Computed values

* Cu2O(100) with 5.6 bridging OH per nm² (a model of copper's native oxide) versus amorphous Si3N4 with 4.3 NH2 and 4.3 NH per nm², initial uptake of bis(acetylacetonato)dioxomolybdenum with no inhibitor, precursor at 10 Pa: transition-state theory on optB88-vdW//r2SCAN+rVV10 (no better than guessing on published processes) (remark: r2SCAN+rVV10 missed its lab check on sticking probabilities; first steps on ideal surfaces, not a film's selectivity; one patch of a glass that a learned potential made; the slab has a lower form; this approach missed its lab check on selectivity; uptake on Si3N4 may be too low; uptake on oxidised Cu may be too high) log10 of the uptake rate on oxidised Cu over that on Si3N4 (150 °C) 0.1, log10 of the uptake rate on oxidised Cu over that on Si3N4 (250 °C) 0.7, log10 of the uptake rate on oxidised Cu over that on Si3N4 (350 °C) 0.9